With DFT (r2SCAN), we obtain for a neutral cadmium antisite on the mercury site (site 2 of 2) in CdHg2Zn3Te6 in Cm, No. 8 (36-atom cell, from the pure elements) a ΔE_f of -0.74 eV.

Calculations on the neutral vanadium vacancy (next to 8 Ru and 6 V) in V5Ru6Si in Cmmm, No. 65 (36-atom cell, from the pure elements) with hybrid DFT (HSE06) (remark: doubtful: it includes the strain energy of another functional's geometry) yield a ΔE_f of 0.90 eV.